formula, system, theory, remark, result
reaction H2* → 2 H* on Al/Ni-terminated NiAl(110) precovered with 8.5 O per nm², 0.94 nm² cell, harmonic transition-state theory on r2SCAN+rVV10//rev-vdW-DF2, the same calculation in rev-vdW-DF2 missed its lab check on clean surfaces' barriers, "log10 k_f(200 °C) in s⁻¹ 9.2; log10 k_f(300 °C) in s⁻¹ 9.5; log10 k_f(400 °C) in s⁻¹ 9.6; log10 of the reverse rate constant in s⁻¹ at 300 °C, per site at unit coverages 11.7; log10(reaction probability per collision from the gas) at 300 °C, site blocking by the layer ignored -2.6"
Ga(NEt2)3 adsorbed on α-cristobalite SiO2(101) with 4.9 single silanols per nm², "coverage 0.61 per nm², intact", r2SCAN+rVV10, "at best metastable, as a reacted form is lower in r2SCAN+rVV10", shortest H···N hydrogen-bond distance (surface O-H donor) 1.70 angstrom; largest Δr(Ga–N) upon adsorption 0.041 angstrom; largest Δr(C–N) upon adsorption 0.022 angstrom; largest Δr(C–H) upon adsorption -0.010 angstrom